HSE06@PBE run on monoclinic TaInO₄ finished: calculated smallest direct gap = 5.638 eV